Simulation summary

crystal, system, theory, remark, result
the reaction CH3CH(CH3)OH* → CH3C(CH3)OH* + H* on Rh(111) precovered with 1.9 (EtCp) per nm², 1.57 nm² cell, optB88-vdW//rev-vdW-DF2, the same calculation in rev-vdW-DF2 missed its lab check on clean surfaces' barriers, activation barrier from the adsorbed reactant 0.89 eV
surface decomposition of Ni(CH2CHCH2)2* to Ni(CH2CHCH2)(CH2CHCH)* + H* on the Al termination of Ni2Al3(10-11), -, rev-vdW-DF2, this method missed its lab check, activation barrier from the adsorbed reactant 0.81 eV; energy of the transition state relative to the gas-phase reactant -2.53 eV
reaction Co(Me-amd)2* → Co(CH3NC(CH2)NCH3)(Me-amd)* + H* on Si-terminated CoSi2(111) precovered with 16.1 Si per nm², "1.49 nm² cell, Me-amd: N,N'-dimethylacetamidinate", RPBE//rev-vdW-DF2, -, activation barrier from the adsorbed reactant 1.58 eV; energy of the transition state relative to the gas-phase reactant 0.02 eV
HCN* → CH* + N* on Ir(111) with 3.9 × 10¹⁴ N atoms/cm² present beforehand, 1.03 nm² surface supercell, r2SCAN+rVV10//rev-vdW-DF2, "the same calculation in rev-vdW-DF2 missed its lab check on clean surfaces' barriers; the barrier may be too high, as the path starts above the reactants' lowest state; the layer rearranges into a higher form than its reference, and a lower one may exist", "activation barrier from the adsorbed reactant 1.30 eV; reverse activation barrier from the separately adsorbed products 1.69 eV; energy of the transition state less that on the clean surface, both relative to the gas 0.87 eV"
reaction cyclo[CH(Si)CHCHCHCH]* → (Cp)* + Si* on Si-terminated Mo5Si3(110), -, r2SCAN+rVV10//rev-vdW-DF2, the same calculation in rev-vdW-DF2 missed its lab check, activation barrier from the adsorbed reactant 0.93 eV
reaction Al(CH3CH(CH2)CH3)(iPr-amd)* → Al(CH3CH(CH2)CH3)* + iPr-amd* on Al/Cu-terminated θ-CuAl2(101), "iPr-amd: N,N'-diisopropylacetamidinate", r2SCAN+rVV10//rev-vdW-DF2, "the same calculation in rev-vdW-DF2 missed its lab check; the barrier may be too low, as DFT didn't follow the whole path", activation barrier from the adsorbed reactant 1.30 eV
formation of CH3* and H* from CH4* on the Al/Co-terminated CoAl(110) slab with AlCl preadsorbed at a surface density of 4.4 nm⁻², 0.91 nm² surface supercell, RPBE//rev-vdW-DF2, "the program warned about an electronic state; the reactant is unbound in this method, so this means little", activation barrier from the adsorbed reactant 0.89 eV
the reaction Pt(MeCp)(CH3)3* → Pt(MeCp)(CH3)2* + CH3* on Pt(111), -, rev-vdW-DF2, "this method missed its lab check; only an estimate, as no saddle converged", activation barrier from the adsorbed reactant 0.58 eV; energy of the transition state relative to the gas-phase reactant -0.88 eV
reaction Pt(CH3)2(CO)2* → Pt(CH3)(CO)2* + CH3* on Si-terminated PtSi(011) (axes b < a < c) precovered with 2.5 H per nm², 1.58 nm² surface supercell, optB88-vdW//rev-vdW-DF2, the same calculation in rev-vdW-DF2 missed its lab check on clean surfaces' barriers; it may split as it lands, activation barrier from the adsorbed reactant 0.23 eV
CHCCHC* → CCHCC* + H* on Al/Ru-terminated RuAl(110), -, rev-vdW-DF2, this method missed its lab check, activation barrier from the adsorbed reactant 0.74 eV
"SiH3N(CH3)2* → N(CH3)2* + SiH3* on I-precovered, Si-terminated Mo3Si(110) (5.9 I/nm²)", 1.35 nm² surface supercell, rev-vdW-DF2, "this method missed its lab check on clean surfaces' barriers; the layer rearranges into a higher form than its reference, and a lower one may exist", activation barrier from the adsorbed reactant 2.22 eV; energy of the transition state relative to the gas-phase reactant 1.84 eV
reaction Ni(CH2CHCH2)(Cp)* → Ni(cyclo[CCHCHCHCH])(CH2CHCH2)* + H* on Al/Ni-terminated NiAl(110) precovered with 12.8 Al per nm², 0.94 nm² surface supercell, r2SCAN+rVV10//rev-vdW-DF2, "the same calculation in rev-vdW-DF2 missed its lab check on clean surfaces' barriers; the surface itself rearranges; a lower path, on which other bonds change too, may exist", activation barrier from the adsorbed reactant 2.26 eV; energy of the transition state relative to the gas-phase reactant 0.30 eV
the reaction Al(N(CH3)2)2(Cp)* → Al(N(CH3)2)(Cp)* + N(CH3)2* on Al/Rh-terminated RhAl(110), -, RPBE//rev-vdW-DF2, "an adsorbate's ring lies on the surface, and has nearly left its metal", activation barrier from the adsorbed reactant 0.28 eV
"H2* → 2 H* on the (110) facet of Al3Ta, Al-terminated and precovered with 10.0 C per nm²", 1.4 nm² surface supercell, rev-vdW-DF2, this method missed its lab check on clean surfaces' barriers; the surface itself rearranges; the layer rearranges into a lower form than its reference; counts from the reactant's rearranged layer; may include a further rebuilding of the surface; a lower path may have been missed, activation barrier from the adsorbed reactant 0.38 eV
breakup of surface-bound HCOOH into adsorbed HCO and OH fragments on the (110) face of molybdenum already carrying 1.7 C6H6 per square nanometer, 1.75 nm² surface supercell, r2SCAN+rVV10//rev-vdW-DF2, the same calculation in rev-vdW-DF2 missed its lab check on clean surfaces' barriers, activation barrier from the adsorbed reactant 0.17 eV; reverse activation barrier from the separately adsorbed products 1.72 eV
reaction Ru(cymene)(chd)* → Ru(cyclo[C(C(CH3)2)CHCHC(CH3)CHCH])(chd)* + H* on Ru(0001) precovered with 5.0 O per nm², "1.59 nm² cell, chd: 1,3-cyclohexadiene, cymene: p-cymene", r2SCAN+rVV10//rev-vdW-DF2, the same calculation in rev-vdW-DF2 missed its lab check on clean surfaces' barriers, "activation barrier from the adsorbed reactant 0.37 eV; energy of the transition state less that on the clean surface, both relative to the gas 0.64 eV"
reaction Hf(NH2)CpCl* → HfCp(NH)Cl* + H* on Hf/N-terminated HfN(100), -, rev-vdW-DF2, "this method missed its lab check; the barrier may be too low, as DFT didn't follow the whole path", activation barrier from the adsorbed reactant 0.98 eV
the reaction Ni(iPr-amd)2* → Ni(iPr-amd)* + iPr-amd* on Ni/Si-terminated NiSi(111) precovered with 3.9 CH3 per nm², "1.54 nm² cell, iPr-amd: N,N'-diisopropylacetamidinate", RPBE//rev-vdW-DF2, "an adsorbed state may be short-lived; the surface itself rearranges; the layer rearranges into a higher form than its reference, and a lower one may exist; a lower path may have been missed; the reactant is unbound in this method, so this means little", activation barrier from the adsorbed reactant 2.48 eV
SiH2_ads → SiH_ads + H_ads on silicon-terminated tetragonal MoSi2(112), -, r2SCAN+rVV10//rev-vdW-DF2, the same calculation in rev-vdW-DF2 missed its lab check, activation barrier from the adsorbed reactant 0.65 eV
the reaction Zr(CH3NCH2)(N(CH3)2)3* → Zr(N(CH3)2)3* + CH3NCH2* on Al-terminated D023-ZrAl3(110), -, optB88-vdW//rev-vdW-DF2, the same calculation in rev-vdW-DF2 missed its lab check, activation barrier from the adsorbed reactant 0.93 eV
the reaction AlCl3* → AlCl2* + Cl* on Al/Ir-terminated IrAl(110) precovered with 9.8 F per nm², 1.02 nm² cell, optB88-vdW//rev-vdW-DF2, the same calculation in rev-vdW-DF2 missed its lab check on clean surfaces' barriers; the surface itself rearranges; the layer rearranges into a lower form than its reference; an adsorbed state may be short-lived; it may split as it lands; the layer has a lower arrangement that the search missed; counts from the reactant's rearranged layer; the search may have missed a lower arrangement of the layer; may include a further rebuilding of the surface, activation barrier from the adsorbed reactant 0.07 eV
the reaction SiCl3F* → SiCl3* + F* on Si/Ti-terminated Ti5Si3(0001), -, rev-vdW-DF2, "this method missed its lab check; the program warned about an electronic state; the barrier may be too low, as DFT didn't follow the whole path", activation barrier from the adsorbed reactant 0.37 eV; energy of the transition state relative to the gas-phase reactant -2.01 eV
decomposition of surface-bound SiH2Br2 to surface-bound SiH2Br and Br on Si-terminated ZrSi2(021) (c < a < b), -, rev-vdW-DF2, this method missed its lab check; the saddle is mainly another motion than the bond's breaking, activation barrier from the adsorbed reactant 0.22 eV; energy of the transition state relative to the gas-phase reactant -0.33 eV
elementary step NbF5* → NbF4* + F* on NbSi2(10-12) (Si termination) with N(CH3)2 pre-adsorbed at 3.3 per nm², 1.53 nm² surface supercell, optB88-vdW//rev-vdW-DF2, the same calculation in rev-vdW-DF2 missed its lab check on clean surfaces' barriers; the surface itself rearranges; an adsorbed state may be short-lived; the search may have missed a lower arrangement of the layer, activation barrier from the adsorbed reactant 0.00 eV